{"formula": "amorphous InGaZnO4 with a low mass density of 4.75 g cm⁻³", "case": "O atom (neighbours Zn at 1.93 Å (which has 3 O), In at 2.09 Å (4 O), In at 2.09 Å (5 O); 2.86 Å from the defect) at an O vacancy holding one H (charge +1; as H on metal; the missing O was bonded to 2 In, 1 Ga and 1 Zn; nearest metals Zn at 2.1 Å, Ga at 2.2 Å, In at 2.6 Å, In at 2.7 Å and Ga at 3.3 Å)", "xc": "r2SCAN ΔSCF", "remark": "not checked against measurements; a learned potential made the glass; without the cell's charged background, about 0.2 eV higher per unit of positive charge", "core-level O 1s binding-energy shift (relative to its element's mean in the defect-free film) [eV]": 0.55}
{"formula": "dried amorphous SiO2, with strained, exposed Si and 1.4 free OH per nm²", "case": "O atom (bonded to S, and to Si of the surface) of intact adsorbed MeSO3H, coverage 0.69 per nm²", "xc": "PBEsol ΔSCF on r2SCAN+rVV10 geometries", "remark": "not checked against measurements; one small patch, and a learned potential made the glass; the surface is metastable, as it has a lower form; at best metastable, as a reacted form is lower", "core-level O 1s binding-energy shift (relative to O bonded to S in gaseous MeSO3H) [eV]": 1.22}